Computed values

| formula | system | theory | remark | isotropic ¹⁷O hyperfine coupling a [MHz] | axial ¹⁷O hyperfine coupling b (A∥ = a + 2b) [MHz] |
|---|---|---|---|---|---|
| sapphire (Al$_{2}$O$_{3}$) | Ir substituting for Al, charge -2, spin 1, about C3 symmetry, nucleus: O with 4 Al at 1.80 to 2.08 Å, 4.25 Å from the atom with the most spin, mean of 3 alike | r2SCAN on HSE06 geometries | this charge is never the stable one; in a test radical the isotropic part was over 25% off the all-electron value | -2.57 | -0.30 |